Simulation summary

DFT (r2SCAN) predicts that PdIn4Ga in I41/amd has an absorptive part of the interband relative permittivity at 0.5 eV of 89, an absorptive part of the interband relative permittivity at 0.75 eV of 53, an absorptive part of the interband relative permittivity at 1 eV of 32, an absorptive part of the interband relative permittivity at 1.25 eV of 27, an absorptive part of the interband relative permittivity at 1.5 eV of 32 and an absorptive part of the interband relative permittivity at 2 eV of 30.

DFT (r2SCAN) gives Sc3Zn2Al4 in C2/m an absorptive part of the interband relative permittivity at 3 eV of 14 and an absorptive part of the interband relative permittivity at 5 eV of 9.9.

DFT (r2SCAN) predicts that ZrPdZnIn in F-43m has an absorptive part of the interband relative permittivity at 3 eV of 13 and an absorptive part of the interband relative permittivity at 5 eV of 16.

DFT (r2SCAN) predicts that MgPd2Ga2 in P4/mbm has an absorptive part of the interband relative permittivity at 3 eV of 9.5 and an absorptive part of the interband relative permittivity at 5 eV of 6.8.

DFT (r2SCAN) gives NiPd3Ge2 in Ibam an absorptive part of the interband relative permittivity at 3 eV of 14 and an absorptive part of the interband relative permittivity at 5 eV of 7.2.

DFT (r2SCAN) gives V2Os3Si2 in R3m an absorptive part of the interband relative permittivity at 0.5 eV of 0.29, an absorptive part of the interband relative permittivity at 0.75 eV of 2.2, an absorptive part of the interband relative permittivity at 1 eV of 4.5, an absorptive part of the interband relative permittivity at 1.25 eV of 19, an absorptive part of the interband relative permittivity at 1.5 eV of 24 and an absorptive part of the interband relative permittivity at 2 eV of 27.

DFT (r2SCAN) gives Nb3Pt4Al2 in C2/m an absorptive part of the interband relative permittivity at 3 eV of 17 and an absorptive part of the interband relative permittivity at 5 eV of 11.

DFT (r2SCAN) predicts that ZrTiCu2 in P4/mmm has an absorptive part of the interband relative permittivity at 0.5 eV of 63, an absorptive part of the interband relative permittivity at 0.75 eV of 64, an absorptive part of the interband relative permittivity at 1 eV of 40, an absorptive part of the interband relative permittivity at 1.25 eV of 23, an absorptive part of the interband relative permittivity at 1.5 eV of 19 and an absorptive part of the interband relative permittivity at 2 eV of 16.